The band of the bend of OH bonded to Ga and In (one mode per cell) at the reacting site after the step O-HfCl3* + H2O → O-HfCl2(OH)* + HCl (earlier: HfCl4 binds at O-H and loses Cl as HCl) on a-InGaZnO$_{4}$ surface at a coverage of 6.9 OH/nm² (cell area 1.2 nm²) was studied in rev-vdW-DF2 (remark: not checked against measurements; one small patch, and a learned potential made the glass; other bonds also changed, which the equation doesn't show; the product may have lower forms), where its absolute IR intensity A per cell (E-field perpendicular to the surface) equals 0.5 km/mol.